{"compound": "intermetallic Ca₄Ni₄Cd", "space_group": "C2/m, no. 12", "method": "PBEsol+DMFT", "long-time d-shell moment in the paramagnet (maximum over sites) [Bohr magnetons]": 0.064, "maximum equal-time d-shell moment [Bohr magnetons]": 0.901, "quasi-particle mass in units of the bare band mass": 1.246}
{"compound": "RuPt6Ag3", "space_group": "P3m1", "method": "PBEsol+DMFT", "long-time d-shell moment in the paramagnet (maximum over sites) [Bohr magnetons]": 0.316, "maximum equal-time d-shell moment [Bohr magnetons]": 1.645, "quasi-particle mass in units of the bare band mass": 1.064}
{"compound": "intermetallic Fe₂Ni₁₂AlGa", "space_group": "I4/mmm, no. 139", "method": "PBEsol+DMFT", "long-time d-shell moment in the paramagnet (maximum over sites) [Bohr magnetons]": 2.505, "maximum equal-time d-shell moment [Bohr magnetons]": 2.748}
{"compound": "intermetallic LaFe₄Al₈", "space_group": "I4/mmm, no. 139", "system": "-1.5% (001) biaxial strain", "method": "PBEsol+DMFT", "long-time d-shell moment in the paramagnet (maximum over sites) [Bohr magnetons]": 1.008, "maximum equal-time d-shell moment [Bohr magnetons]": 1.932, "quasi-particle mass in units of the bare band mass": 2.552}
{"compound": "intermetallic MnFe₂PtPd₂", "space_group": "P4mm, no. 99", "method": "PBEsol+DMFT", "long-time d-shell moment in the paramagnet (maximum over sites) [Bohr magnetons]": 3.796, "maximum equal-time d-shell moment [Bohr magnetons]": 3.916}
{"compound": "D0a TaNi₃", "system": "uniaxial [100] strain of +2%, laterally clamped", "method": "PBEsol+DMFT", "long-time d-shell moment in the paramagnet (maximum over sites) [Bohr magnetons]": 0.075, "maximum equal-time d-shell moment [Bohr magnetons]": 1.037, "quasi-particle mass in units of the bare band mass": 1.277}
{"compound": "intermetallic W₂CoAg₄Cu", "space_group": "P4/mmm, no. 123", "system": "constrained to the W₂CoPt₄Cu lattice", "method": "PBEsol+DMFT", "long-time d-shell moment in the paramagnet (maximum over sites) [Bohr magnetons]": 1.152, "maximum equal-time d-shell moment [Bohr magnetons]": 1.717, "quasi-particle mass in units of the bare band mass": 1.416}
{"compound": "manganese oxide Mn₃O", "space_group": "P6₃22, no. 182", "method": "PBEsol+DMFT", "remark": "not the ground state", "long-time d-shell moment in the paramagnet (maximum over sites) [Bohr magnetons]": 2.214, "maximum equal-time d-shell moment [Bohr magnetons]": 2.865}